First-principles data

DFT (r2SCAN) run on a-ZrO2–crystalline NbTi interface (remark: a learned potential made the glass; this method failed its lab check) finished: effective work function = 3.525 eV
DFT (r2SCAN) run on a-Al2O3–largely disordered PtZr interface, with 4.5 O/nm² at the interface (remark: a learned potential made the glass; this method failed its lab check) finished: effective work function = 3.966 eV
DFT (r2SCAN) run on crystalline AlCu on amorphous HfO2 (remark: a learned potential made the glass; this method failed its lab check) finished: effective work function = 3.651 eV
DFT (r2SCAN) run on a-HfO2–crystalline NbW interface, with 2 O/nm² at the interface (remark: a learned potential made the glass; this method failed its lab check) finished: effective work function = 4.004 eV